Si: silicon with 3 O added, structure 233025 / PBEsol / E_rel (start = 0): -0.24 eV